| formula | symmetry | method | remark | result |
|---|---|---|---|---|
| Ba9Ge4O | I4/m, no. 87 | r2SCAN shifted to the HSE06 gap | - | calculated E_onset − E_g 0.16 eV; direct absorption onset at α = 10 μm⁻¹ 0.91 eV; 589 nm absorption coefficient due to k-conserving transitions 47 per μm; theoretical maximum power conversion efficiency of a 0.5 μm thick solar cell from direct absorption 10.5 % |
| Mo2Ni6Cu | P4_2/mnm, no. 136 | DFT-r2SCAN | - | modulus of the copper nuclear quadrupole coupling e²Qq/h 3.73 MHz; highest NQR transition frequency for Cu 1.88 MHz |
| CaLa5In6 | Cmmm, no. 65 | DFT-r2SCAN | - | CIE L* 83; a* (CIELAB colour) -3; color parameter b* 3; chroma (C*_ab) 5 |
| Y4RuRh | C2/c, no. 15 | DFT-r2SCAN | - | reflectivity for light of wavelength 450 nm 51 %; reflectivity for light of wavelength 550 nm 48 %; reflectivity for light of wavelength 633 nm 47 %; reflectivity for light of wavelength 650 nm 47 % |
| Li4Sn3O8 | R-3m | DFT-r2SCAN | - | principal EFG component V_zz at the Sn site 11.1 ×10²¹ V/m²; Sn quadrupolar asymmetry parameter η_Q 0.09 |
| BiIn2CrS6 | P2_1/m, no. 11 | r2SCAN+rVV10 | - | 3d-projected electron count per Cr site in the occupied bands 4.7; centroid of the occupied Cr 3d PDOS (E_F = 0) -2.73 eV; 3p-projected electron count per S site in the occupied bands 4.6; centroid of the occupied S 3p PDOS (E_F = 0) -3.24 eV |
| Ba4Mg3Zn | P4/mmm, no. 123 | DFT-r2SCAN | - | CIE L* 79; a* (CIELAB colour) -4; color parameter b* 2; chroma (C*_ab) 5 |
| delafossite YbAgO2 | - | DFT-r2SCAN | - | net magnetic moment μ 0.00 μB/atom |
| La6Pt2N | P2_1/c, no. 14 | DFT-r2SCAN | - | Bader volume averaged over La sites 28.2 Å³; Bader volume averaged over Pt sites 35.5 Å³; Bader volume averaged over N sites 15.1 Å³ |
| ScReGe2 | Pbam, no. 55 | DFT-r2SCAN | - | mean Bader charge on scandium atoms 1.54 e; mean Bader charge on rhenium atoms -0.49 e; mean Bader charge on germanium atoms -0.53 e |
| Pd4SnSb3 | Imm2 | DFT-r2SCAN | - | ε″ (interband, 3 eV) 8.3; ε″ (interband, 5 eV) 6.5 |
| Na4CaSi2Te6 | C2, no. 5 | DFT-HSE06 | - | calculated VBM–CBM gap 2.68 eV |
| C15H7NO3S | P-1, no. 2 | r2SCAN+rVV10 | - | effective hole mass at 30 degrees from the direction perpendicular to the a–c plane 5.1 m_0; hole effective mass at 9° from [011] 8.6 m_0; effective hole mass along a direction tilted 9° from the normal to the b–c plane 23 m_0 |
| BaSrY4Cu2O10 | Pmc2_1, no. 26 | r2SCAN+U | - | 5p-projected electron count per Ba site in the occupied bands 5.9; centre of gravity of the occupied Ba 5p states with respect to the top of the valence band -10.97 eV; 4d-projected electron count per Y site in the occupied bands 1.3; centre of gravity of the occupied Y 4d states with respect to the top of the valence band -2.68 eV; 3d-projected electron count per Cu site in the occupied bands 9.2; centre of gravity of the occupied Cu 3d states with respect to the top of the valence band -3.51 eV |
| PrOBr | P4/nmm, no. 129 | r2SCAN shifted to the HSE06 gap | 4f levels left out | direct absorption onset at α = 1 μm⁻¹ 6.10 eV; calculated E_onset − E_g 0.40 eV; direct absorption onset at α = 10 μm⁻¹ 6.22 eV; 589 nm absorption coefficient due to k-conserving transitions 0.00 per μm; theoretical maximum power conversion efficiency of a 0.5 μm thick solar cell from direct absorption 0.0 % |
| CuFeS4 | P2/m | DFT-r2SCAN | - | absorption cross section per unit volume of a small sphere in water from 400 to 700 nm 11 μm²/μm³; absorption cross section per unit volume of a small sphere in water from 700 to 1350 nm 7.3 μm²/μm³ |
| La2RhRuO8 | P-1 | DFT-r2SCAN | - | electron effective mass for density of states calculations 17 m_0; effective density of states at the conduction band edge at room temperature 1.8e+21 cm⁻³; separation between the lowest conduction band and the next one of the same spin 0.00 eV; m_h* 5.9 m_0; m*_DOS,h 4.7 m_0; N_v at room temperature 2.5e+20 cm⁻³ |
| ScHf2Ni4Ge4 | Immm | DFT-r2SCAN | - | ε″ (interband, 3 eV) 16; ε″ (interband, 5 eV) 12 |
| KGaI4 | P21/c | r2SCAN+rVV10 | - | hole effective mass at 2° from [101] 1.0 m_0; valence-band hole effective mass at an angle of 24° to a 2.6 m_0; hole mass along the b-axis 2.8 m_0 |
| KLiSe | P4/nmm, no. 129 | DFT-r2SCAN | - | rigidity modulus 16.5 GPa; elastic modulus (E) 40.9 GPa; Poisson ratio 0.24; ρ 2.84 g/cm3; bulk modulus 26.5 GPa; A_U 0.37 |
| Ca3PtSn3 | C2/m | DFT-r2SCAN | - | (ρλ)_max (worst transport axis) 68.7 ×10⁻¹⁶ Ω m² |
| SrAgSBr | R-3m, no. 166 | r2SCAN+rVV10 | - | E(VB) − E(VB−1) 0.00 eV |
| Sr3LaRhO6 | R-3c | DFT-r2SCAN | - | E(VB) − E(VB−1) 0.03 eV |
| Ba3CaPt | Pm-3m | DFT-r2SCAN | - | V/N 49.6 Å³/atom |